Simulation summary

near-interface C dangling bond with three Si back-bonds at SiO2 on both polar faces of 4H-SiC, in model 3, 0.7 Å into the 4H-SiC from interface 2, the C face, (000-1), of 4H-SiC against SiO2, total charge +1, reaction: C-H → bare C + H in a nearby bond / r²SCAN (remark: one path at one site in one model; the bonds that change differ from those named; the same calculation in HSE06 missed its lab check) / energy of the transition state relative to the neutral passivated site alone and a hole at the valence edge of 4H-SiC: 3.49 eV